TiTa2Se4 [C2/m], (110) surface, 13.1 Å film by BEEF-vdW => work function 4.56 eV
BaCa2Mg2In2(11-20) surface [#166], thickness t = 12.7 Å by MS-B86bl => work function 3.21 eV
Sc2InN(10-10) surface [#194], thickness t = 11.2 Å by PBEsol => work function 3.26 eV
MoNi2, slab model of the (001) surface, thickness ≈ 8 Å, indexed as {0001} in the underlying hexagonal cell, Pt substituted for the outermost Ni by GAM => work function 5.07 eV
hexagonal TaSi2(11-20) surface, thickness t = 5.6 Å by HSEsol => work function 4.21 eV [measured: TaSi2 (P6222): work function = 4.71 eV (298 K)]
TaIrZn2(110) surface [#216], thickness t = 6.5 Å by PBEsol => work function 4.66 eV
ordered Zr0.8Ti0.2Zn(110) surface [#123], thickness t = 4.6 Å by HISS => work function 4.15 eV
ordered Hf0.2Ti0.8C(100) surface [#87], thickness t = 10.3 Å by r²SCAN+D3(BJ)+SOC => work function 4.15 eV
Ca4Pd2N(100) surface [#139], thickness t = 11.7 Å by HSE03 => work function 2.69 eV
Be2Ru(10-10) surface [#194], thickness t = 7.5 Å by MS-PBEl => work function 4.46 eV
TiIr2In(110) surface [#123], thickness t = 4.2 Å by r2SCAN => work function 4.61 eV
Ag5In2Sn2(010) surface [#2], thickness t = 10.2 Å by r2SCAN => work function 4.05 eV
Co2Pd(10-10) surface [#189], thickness t = 11.7 Å by r2SCAN => work function 4.47 eV
Au2Ag8In(001) surface [#12], thickness t = 12.5 Å by HISS => work function 4.11 eV
Sr4SnP(101) surface [#123], thickness t = 13.1 Å by r²SCAN+D3(BJ)-ATM+SOC => work function 1.98 eV
Ag4Al5 [P-1], (100) surface, 4.0 Å film by r2SCAN => work function 4.28 eV
TaPt2Ni(100) surface [#59], thickness t = 6.6 Å by SG4 => work function 4.92 eV
V2Ir3Zn(101) surface [#123], thickness t = 10.7 Å by HSE06 => work function 4.27 eV
B2 CaPd(110) surface, thickness t = 14.7 Å by HSE06 => work function 3.05 eV
Ti2Ta2NbRu5(101) surface [#123], thickness t = 12.0 Å by r²SCAN+SOC => work function 3.77 eV
NaSr3Sb2H(100) surface [#71], thickness t = 11.8 Å by HISS => work function 3.30 eV
VSnO4(110) surface [#109], thickness t = 4.6 Å by PBEsol (remark: doubtful) => work function 5.68 eV
Y3Sc2InN6(100) surface [#12], thickness t = 5.0 Å by TM => work function 3.07 eV
Nb8Au(101) surface [#139], thickness t = 6.4 Å by r²SCAN+SOC => work function 3.70 eV
TiPdNiAu(100) surface [#119], thickness t = 11.5 Å by HSE06 => work function 4.42 eV
MnAuZn2(100) surface [#119], thickness t = 4.0 Å by vdW-DF2 => work function 3.96 eV
Heusler TiCo2Al(110) surface, thickness t = 4.1 Å by LDA => work function 4.59 eV
CaPt2AlSi(100) surface [#129], thickness t = 8.3 Å by HSE12 => work function 3.97 eV
LaFeSi2(100) surface [#63], thickness t = 6.2 Å by r2SCAN => work function 3.77 eV
InGa4Al(100) surface [#12], thickness t = 6.8 Å by r2SCAN => work function 3.88 eV
Hf2ZrMo3N6(10-10) surface [#189], thickness t = 4.4 Å by r2SCAN => work function 3.97 eV
MgPtGa3(100) surface [#107], thickness t = 5.7 Å by r2SCAN (remark: doubtful) => work function 4.00 eV